optB86b-vdW gives 4 ML MoS2 with layer sequence (AbA)(BcB)(CaC)(AbA) (sites lettered from the bottom, anions in capitals) (remark: not checked against measurements) a lattice constant a (taken from the isolated layer and kept fixed) of 3.161 Å, an interlayer binding energy E_b per interface of 25.22 meV Å⁻², a ΔV (top vacuum − bottom vacuum) of -178.0 mV and an out-of-plane polarization P_2D (positive upward) of -1.576 pC/m.
optB86b-vdW predicts that a 5-layer stack of BN in Ab Ca Ac Ba Ab stacking (sites lettered from the bottom, anions in capitals) (remark: not checked against measurements) has a lattice constant a (taken from the isolated layer and kept fixed) of 2.510 Å, an interlayer binding energy E_b per interface of 25.45 meV Å⁻², a ΔV (top vacuum − bottom vacuum) of -290.8 mV and an out-of-plane polarization P_2D (positive upward) of -2.575 pC/m.
rev-vdW-DF2 predicts that few-layer WS2 (N = 3) in the AbA CaC AbA configuration (sites lettered from the bottom, anions in capitals) (remark: not checked against measurements) has a lattice constant a (taken from the isolated layer and kept fixed) of 3.170 Å, an interlayer binding energy E_b per interface of 22.43 meV Å⁻², a ΔV (top vacuum − bottom vacuum) of 0.0 mV and an out-of-plane polarization P_2D (positive upward) of 0.000 pC/m.
r2SCAN+rVV10 predicts that a parallel bilayer of WSe2 sliding from AbA BcB to AbA CaC stacking (at +4% biaxial strain, sites lettered from the bottom, anions in capitals) (remark: not checked against measurements) has a lattice constant set equal to that of the correspondingly strained monolayer of 3.435 Å, an electrostatic potential step change (top − bottom, in vacuum) of 121.6 mV, a magnitude of ΔP_2D/2 on switching (out-of-plane dipole per unit area) of 0.538 pC/m, an interlayer binding energy per unit area of 20.36 meV Å⁻², a sliding energy barrier of 17.11 meV per unit cell and a lateral sliding barrier divided by the in-plane cell area of 1.674 meV Å⁻².
r2SCAN+rVV10 gives 5L-MoSe2 (AbA BcB CaC AbA BcB) (sites lettered from the bottom, anions in capitals) a lattice constant a (taken from the isolated layer and kept fixed) of 3.302 Å, a ΔV (top vacuum − bottom vacuum) of -197.7 mV and an out-of-plane polarization P_2D (positive upward) of -1.750 pC/m.
r2SCAN+rVV10 gives a stack of α-In2Se3 (fourfold side up), α-In2Se3 (fourfold side down) and α-In2Se3 (fourfold side down) (bottom to top) in AcBbA CbBaC AbBcA stacking (sites lettered from the bottom, anions in capitals) (remark: not checked against measurements) a lattice constant a (taken from the isolated layer and kept fixed) of 4.028 Å and a magnitude of the electrostatic potential step across a lone α-In2Se3 layer on this lattice of 1.364 V.
r2SCAN+rVV10 gives a 7-layer stack of H-MoTe2 in AbA BcB CaC AbA BcB CaC AbA stacking (sites lettered from the bottom, anions in capitals) a lattice constant a (taken from the isolated layer and kept fixed) of 3.536 Å.
r2SCAN+rVV10 gives a stack of WSe2, MoSe2 and WSe2 (bottom to top) in AbA CaC AcA stacking (sites lettered from the bottom, anions in capitals, strained to a common lattice) (remark: not checked against measurements) a lattice const. of 3.303 Å, a biaxial lattice strain on WSe2 of -0.01 %, a biaxial lattice strain on MoSe2 of 0.02 %, an interlayer binding energy E_b per interface of 21.89 meV Å⁻², a ΔV (top vacuum − bottom vacuum) of 47.9 mV and an out-of-plane polarization P_2D (positive upward) of 0.424 pC/m.